First-principles data

rev-vdW-DF2 run on AlI4 adsorbate on Al/Cu-terminated θ-phase CuAl2(101) finished: shortest I–Al bond length between adsorbate and surface = 3.09 Å, shortest I–Cu bond length between adsorbate and surface = 2.78 Å, max. Al-I bond length (adsorbate) = 2.63 Å
rev-vdW-DF2 run on CH3I on Al/Cu-terminated η2-CuAl(001) (axis setting b < c < a) finished: shortest I–Al bond length between adsorbate and surface = 2.90 Å, d(C–H) in the adsorbate = 1.09 Å, d(C–I) in the adsorbate = 2.19 Å